At the r²SCAN, an upper bound level, triclinic Mg2Zr5O12 (P-1) shows a ferroelectric double-well depth of 0.0 meV/atom and a barrier height ΔE for switching the polarization from +P to −P of 0.0 meV/atom.